We ran DD-PBE0 on HSE06 geometries on a Li–vacancy defect pair (LiZn–VO) in ZnGaInO$_4$ in P2/m (Ga and Zn ordered in rows, charge 0, spin 1/2, on the O site with 3 In and 1 Zn at a mean 2.12 Å, about Cs symmetry, nucleus: In with 5 O at 2.13 to 2.21 Å, 3.38 Å from the atom with the most spin, mean of 2 alike) (remark: this charge is never the stable one; the isotropic part lacks core polarization) and found that its ¹¹⁵In isotropic hyperfine constant is 963 MHz and its axial component of the ¹¹⁵In hyperfine tensor, (A∥ − a$_{iso}$)/2 is 28.3 MHz.